First-principles data

CrWN2 (Amm2, no. 38) by hybrid DFT (HSE06) -> calculated band gap E_g 0.06 eV